Computed values

| Compound | Symmetry | Functional | Bulk modulus [GPa] |
|---|---|---|---|
| Y3PdLi2 | P4/mmm | PET-OMat-S (machine-learned potential) | 41 |